DFT results

formula, symmetry, functional, result
C28H28Br2Cd2N4O10, P-1, r2SCAN+rVV10, average net Bader charge per N atom -1.32 e; average net Bader charge per H atom 0.15 e; average net Bader charge per Cd atom 1.38 e; average net Bader charge per C atom 0.39 e; average net Bader charge per O atom -1.26 e; average net Bader charge per Br atom -0.11 e
Al4As2O9, Pbam, DFT (r2SCAN), average net Bader charge per Al atom 2.59 e; average net Bader charge per As atom 1.84 e; average net Bader charge per O atom -1.56 e
Sr2NiPt4Si3, P-4m2, DFT (r2SCAN), average net Bader charge per Sr atom 1.41 e; average net Bader charge per Ni atom 0.15 e; average net Bader charge per Pt atom -1.34 e; average net Bader charge per Si atom 0.80 e
Ba3YIr2O9, P-3m1, DFT (r2SCAN), average net Bader charge per Ba atom 1.59 e; average net Bader charge per Y atom 2.18 e; average net Bader charge per Ir atom 1.90 e; average net Bader charge per O atom -1.19 e
Y3Ag2Si3, Cmcm, DFT (r2SCAN), average net Bader charge per Y atom 1.56 e; average net Bader charge per Ag atom -0.63 e; average net Bader charge per Si atom -1.14 e
FrSnSb, P63mc, r2SCAN+rVV10, average net Bader charge per Fr atom 0.68 e; average net Bader charge per Sn atom 0.01 e; average net Bader charge per Sb atom -0.69 e
Tl2NpO4, I4/mmm, r2SCAN+U, average net Bader charge per Tl atom 0.78 e; average net Bader charge per Np atom 2.81 e; average net Bader charge per O atom -1.09 e
CuInS2, R3m, DFT (r2SCAN), average net Bader charge per Cu atom 0.52 e; average net Bader charge per In atom 1.26 e; average net Bader charge per S atom -0.89 e